Simulation summary

Compound	Symmetry	System	Functional	Remark	Highest zone-center phonon frequency [cm⁻¹]
VNi3Se4	P-43m	-	DFT (PBEsol)	without LO-TO splitting	348
CoCuAl4	R-3m	-	EAM (force field)	without LO-TO splitting	266
Sr4GeTeI2	P2/m	-3% uniaxial deformation along [100]	DFT (r2SCAN)	without LO-TO splitting	169
V5W4	P-3m1	-	PET-MAD-S 1.6 (machine-learned potential)	without LO-TO splitting	261
CF5NS2	P-1	at 4 GPa	r2SCAN+D3(BJ)	without LO-TO splitting	1987
Sc2S	P-3m1	[1-100] axis strained by +3.6%, remaining dimensions unchanged	hybrid DFT (HSE06)	without LO-TO splitting	328
LaZnSn2Si	I4mm	-	DFT (PBEsol)	without LO-TO splitting	313
SnGeO4	Pmmm	+4.5% uniaxial deformation along [100]	MACE-MPA-0 (machine-learned potential)	without LO-TO splitting	797
Hf2Nb2C3N	Pmmm	-	DFT (PBEsol)	without LO-TO splitting	702
InGaPAs	R3m	-	hybrid DFT (HSE06)	without LO-TO splitting	361
V5Ge	Cmmm	on the lattice of V5Sn	PET-OMat-S (machine-learned potential)	without LO-TO splitting	258
CaIn2PbBr6	R3	-	DFT (PBEsol)	without LO-TO splitting	179
Al5As2Sb3	R-3m	-	DFT (r2SCAN)	without LO-TO splitting	292
HgZn2SSe2	P3m1	-	PBEsol+D3	without LO-TO splitting	325
NaSnAlF6	P1	-	PET-MAD-S 1.6+D3(BJ) (machine-learned potential)	doubtful: it relaxed to a cell whose proportions differ from the given one's by over 8%; without LO-TO splitting	614
Rh2AgZn3	P4/mmm	-	DFT (PBEsol)	without LO-TO splitting	225